Calculated properties

We ran PET-MAD-S 1.6 (machine-learned potential) on a (10-10) slab of lithium niobium fluoride (Li<sub>2</sub>NbF<sub>6</sub>) [No. 162] (17.1 Å film) and found that its surface energy is 0.38 J m-2. We ran PBEsol on the Ba1 Ni1 O2(100) surface [No. 63] (8.4 Å thick) and found that its surface energy is 1.21 J m-2.